First-principles data

r2SCAN+rVV10 run on wurtzite ZnO(10-10) bearing 11.9 F per nm² after fluorination, surface Zn atom (bonded to 2 O and F, and to I of the adsorbate; 1.1 Å below the adsorbate-free surface's top heavy atom) beside reacted SiH2I2 (split into FH2ISi (with F from the slab, with no bond to the surface) and I (on Zn)), coverage 0.75 × 10¹⁴ cm⁻² (remark: the surface is metastable, as it has a lower form; other products may be lower) finished: distance from Zn to its nearest bonded O neighbour = 1.90 Å, longest Zn–O bond length = 2.08 Å, r(Zn-F) = 1.94 Å, bond length between surface Zn and adsorbate I = 2.58 Å
B2GP-PLYP-D3(BJ)//ωB97X-D3(BJ) run on gas-phase dissociative ionization e⁻ + VH(OEt)3 → VH(OEt)2⁺ + OEt + 2 e⁻ (remark: not checked against measurements; a structure keeps a stray imaginary mode) finished: minimum energy thermochemically required for the reaction at 0 K = 10.57 eV
PBEsol on HSE06 geometries run on monoclinic HfO₂ [P2₁/c], W–Zr complex (W_Hf–Zr_Hf), charge +1, spin 1/2, about C1 symmetry, nucleus: O with 1 W at 1.91 Å and 2 Hf at 2.15 to 2.19 Å, 1.91 Å from the atom with the most spin finished: isotropic hyperfine interaction with the oxygen-17 nucleus = 3.55 MHz, anisotropic ¹⁷O hyperfine coupling constant b (A∥ = a + 2b) = -5.51 MHz, ¹⁷O quadrupole coupling constant = 2.49 MHz, atomic spin population (Voronoi partitioning) = 0.035 electrons
DD-PBE0 on HSE06 geometries run on β-Ga₂O₃ [C2/m], Fe–H complex (Fe_Ga–Hᵢ), charge 0, spin 2, on the Ga site with 6 O at a mean 2.00 Å, about C1 symmetry, nucleus: O with 3 Ga at 1.84 to 2.03 Å and 1 Fe at 2.17 Å, 2.17 Å from the atom with the most spin finished: isotropic hyperfine interaction with the oxygen-17 nucleus = -10.4 MHz, anisotropic ¹⁷O hyperfine coupling constant b (A∥ = a + 2b) = -2.05 MHz, atomic spin population (Voronoi partitioning) = 0.038 electrons
r2SCAN on HSE06 geometries run on monoclinic ZrO₂, Cl–vacancy complex (Cl_O–V_O), q = +2, S = 1/2, 3-fold and 3-fold coordinated O sites with mean Zr–O distances of 2.09 and 2.09 Å, approximate C1 symmetry finished: net spin magnetization summed over all Cl sites = 0.07 electrons, net spin magnetization summed over all O sites = 0.27 electrons, net spin magnetization summed over all Zr sites = 0.66 electrons
r2SCAN meta-GGA run on zinc-blende GaP [F-43m], S on P's site next to interstitial H, charge 0, C3v symmetry, atom: the defect's H, with 1 Ga as neighbours finished: on-site IFC along the stiffest principal axis (rest of the lattice fixed) = 10.5 eV/Å², on-site force constant along the intermediate principal axis (all other atoms fixed) = 2.45 eV/Å², on-site IFC (softest axis, other atoms fixed) = 2.44 eV/Å², ΔZPE (H − D, harmonic approximation) = 60 meV
rev-vdW-DF2 run on bond scission of adsorbed SiHSi that gives SiH* and Si* on rhodium (100) finished: Si–Si separation in the transition state of the bond undergoing scission = 4.09 Å, absolute value of the transition-state imaginary frequency, frozen slab = 129 cm⁻¹, q_ads(TS), net Bader charge = 1.60 e, ZPE correction to Ea,fwd = -0.02 eV
r2SCAN+rVV10 run on clean Cu(111), C atom (bonded to 2 H and 2 C; one of 2 alike) of intact adsorbed BuPO3H2, coverage 0.67 × 10¹⁴ cm⁻² finished: r(C-H) = 1.10 Å, r(C-C) = 1.52 Å, height above the topmost non-hydrogen atom of the adsorbate-free surface = 3.5 Å
harmonic transition-state theory on r2SCAN+rVV10//rev-vdW-DF2 run on elementary step NbCl₅* → NbCl₄* + Cl* on NbSi₂(10-12) (Si termination) with N(CH₃)₂ pre-adsorbed at 3.3 per nm², supercell area of 1.53 nm² (remark: the same calculation in rev-vdW-DF2 missed its lab check on clean surfaces' barriers; the saddle has no imaginary mode on a rigid slab; the surface itself rearranges; the layer rearranges into a higher form than its reference, and a lower one may exist; the search may have missed a lower arrangement of the layer; may be too fast, as any rise to the separated fragments isn't counted) finished: common logarithm of the reaction probability per surface collision from the gas phase at 300 °C, layer blocking not included = 0.0
r2SCAN+rVV10 run on atomic N on α-cristobalite SiO₂(101), OCH₃ coverage 4.9 nm⁻², coverage of 0.61 × 10¹⁴ cm⁻² (remark: at best metastable, as a reacted form is lower in r2SCAN+rVV10) finished: adsorbate charge state from Bader charge analysis (net charge, electron gain negative) = -0.01 e, vacuum level shift ΔE_vac due to adsorption = 0.04 eV, size of the Hirshfeld-partitioned spin moment on the adsorbed species = 2.86 μ_B
r2SCAN (VASP) run on Au [Fm-3m], interstitial F at the intrinsic stacking fault on (111), relative to its lowest site in the bulk (remark: not checked against measurements) finished: E_seg (0.0 Å from the fault midplane, coordinated by 6 Au) = -0.020 eV, E_seg (0.7 Å from the fault midplane, coordinated by 4 Au) = 0.031 eV, E_seg (3.0 Å from the fault midplane, coordinated by 4 Au) = 0.001 eV, E_seg (4.2 Å from the fault midplane, coordinated by 4 Au) = 0.002 eV, E_seg (11.9 Å from the fault midplane, coordinated by 6 Au) = 0.281 eV
HSE06-D3(BJ)//r2SCAN+rVV10 run on β-ZrF₄ (-111) facet, ligand transfer F* + AlCl(CH3)2 → CH3* + AlFCl(CH3), which hands CH3 to a top Zr atom (originally bonded to 6 F), 1.80 nm² supercell (remark: not checked against measurements) finished: relative energy of the most stable bound configuration found, referenced to the separated reactants = -1.59 eV, ΔE_reaction, most strongly bound state found to noninteracting products = 2.09 eV
HISS run on 4H-SiC [P63mc], P on C's site next to interstitial C, on the hexagonal site of C, net spin 0 μB at charge +1 and 1 μB at charge 0 (remark: may be a broken-symmetry spin state; it has rearranged away from the named sites; such values missed their lab check) finished: classical (Franck-Condon) emission energy for radiative electron capture at charge +1 = 0.46 eV, vertical photoionisation energy for electron release from charge state 0 = 2.58 eV, vertical emission energy for radiative capture of a hole by the defect in charge state 0 = 1.11 eV, E_abs for hole photoemission to the valence band from q = +1 (vertical) = 3.23 eV
r2SCAN+rVV10 run on hydrogen-passivated Si₀.₅Ge₀.₅(100)-2×1 surface with a single H bonded to every dimer atom, etch step (*Ge)(*Si)GeF2 + HF(g) + H2O(g) → (*Ge)GeF3 + *SiH + H2O(g) (HF breaking the Ge-Si back bond, with H2O as the proton's relay; once the site has reacted with 1 HF), at the Ge (initially F 1.75/1.77 Å, Si 2.39 Å, Ge 2.43 Å) where the 2.39 Å bond breaks, 1.22 nm² cell area (remark: one random arrangement of the alloy) finished: ΔZPE‡ (relative to the adsorbed state) = -0.12 eV, ZPE correction to the transition-state energy relative to the separated reactants = 0.05 eV, E_coads(with ZPE) − E_coads(without ZPE) for both molecules before reaction = 0.17 eV, ZPE contribution to the overall reaction energy (reactants and products both separated) = 0.02 eV
RPBE//rev-vdW-DF2 run on bond scission of adsorbed CHCCHCHCCH₂C that gives CCH₂CCHCHCC* and H* on iridium (100) (remark: not checked against measurements) finished: reaction energy relative to isolated adsorbed species, without coadsorbate interactions = 0.34 eV
HSE06 on r2SCAN geometries run on amorphous In-Ga oxide (In:Ga = 2:1), O atom (bonded to 3 In; to 3 In and 1 Ga without the defect; 2.92 Å from the defect) at interstitial H (charge -1; as a hydroxyl; nearest metals Ga at 2.5 Å, In at 2.7 Å, In at 2.8 Å, In at 3.0 Å and In at 3.1 Å) (remark: such values missed their lab check; a learned potential made the glass; it may ionize in a larger cell; metals trap two of the electrons, and in HSE06 such forms are almost never as stable as charge +1; includes a lasting rearrangement of the glass) finished: nuclear quadrupole coupling constant C_Q of ¹⁷O = 4.21 MHz
PBEsol + Boltzmann transport run on Lu2Ni2Al [Immm] (remark: the same calculation in r2SCAN missed its lab check) finished: ρa(295 K), phonon-limited = 11.7 μΩ cm, electron-phonon resistivity at 295 K along [010] = 43.1 μΩ cm, phonon-limited electrical resistivity along c at 295 K = 24.4 μΩ cm, average electrical resistivity over crystal directions at 295 K, phonon scattering only = 20.0 μΩ cm
r2SCAN meta-GGA run on MgZn3Se4 [P-43m], Sb on Se's site, an ordered alloy finished: Bader charge on Sb for defect charge state q = +4 = 0.70 e, Bader charge on Sb for defect charge state q = +3 = 0.43 e, Bader charge on Sb for defect charge state q = 0 = -0.58 e, Bader charge on Sb for defect charge state q = -1 = -0.90 e
HSE06 hybrid DFT run on ordered Hf₀.₅Zr₀.₅O₂ [Pc], Ga–W complex (Ga_Hf–W_Hf), polar orthorhombic phase, Hf and Zr in alternate (001) planes, charge -2, spin 3/2, about C1 symmetry, nucleus: Zr with 7 O at 2.04 to 2.25 Å, 3.43 Å from the atom with the most spin (remark: hardly checked against measurements for such a metal; the isotropic part is numerically unsure by about 3 MHz; the isotropic part lacks core polarization) finished: ⁹¹Zr isotropic hyperfine coupling constant = -5.41 MHz
HSE06 on r2SCAN geometries run on amorphous In-Zn oxide (In:Zn = 1:5), O atom (bonded to 4 Zn at 1.92 to 2.03 Å), defect-free, quenched sample 5 (remark: such values missed their lab check; a learned potential made the glass) finished: nuclear quadrupole coupling constant C_Q of ¹⁷O = 1.09 MHz
rev-vdW-DF2 run on adsorbed AlH(CH₃)₂ on Al-terminated Al₃Ta(110) carrying 8.6 pre-adsorbed Cl per nm², supercell area of 1.4 nm² (remark: the surface itself rearranges; the layer rearranges into a lower form than its reference; the layer has a lower arrangement that the search missed; may include a further rebuilding of the surface) finished: shortest adsorbate-surface Al-Al bond length = 2.91 Å, shortest Al–Ta bond length between adsorbate and surface = 3.05 Å, shortest H–Ta bond length between adsorbate and surface = 1.87 Å, longest aluminum-carbon bond length in the adsorbate = 2.00 Å, adsorbate Al–H bond length = 1.92 Å
r2SCAN+rVV10 run on polar o-phase HfO₂ (Pca2_1) doped with Mg on 3.12% of cation sites, with 1.56% of the O sites vacant for charge compensation and a further 1.56% vacant uncompensated, cell and ions relaxed to zero stress, single Hf₃₁MgO₆₂ SQS cell finished: average Bader charge of Mg = 1.77 e, average Bader charge of Hf = 2.69 e, average Bader charge of O = -1.37 e
DFT (PBEsol) run on monolayer NbOClI (NbOI₂ type, ordered Cl/I bridges, metals paired across the chlorine bridges), structure relaxed starting from a polar configuration (remark: not checked against measurements) finished: vacuum-aligned VBM (upper-side vacuum) = -5.740 eV, CBM vs. vacuum (top surface) = -5.033 eV
r2SCAN meta-GGA run on wurtzite GaN, Be–vacancy complex (Be_Ga–V_N), charge +2, Cs symmetry, local vibrational mode: the 5th highest of 5, in a phonon gap (remark: its lab check passed, but had no case like this) finished: vibrational frequency in the harmonic approximation = 450 cm⁻¹, harmonic vibrational frequency with one ¹⁴N atom 1.71 Å from the defect's Be replaced by ¹⁵N = 444 cm⁻¹